How well do first-principles methods describe K2SnSe3 (P-1)?

Density
- calculated, HSE: 3.44 g/cm³
- calculated, GGA-PBEsol: 3.654 g/cm³
- calculated, r²SCAN: 3.544 g/cm³
- calculated, r²SCAN+rVV10: 3.69 g/cm³
- calculated, HSE06+D3: 3.87 g/cm³
- expt.: 3.53 g/cm³ (triclinic, single crystal, calculated from X-ray cell)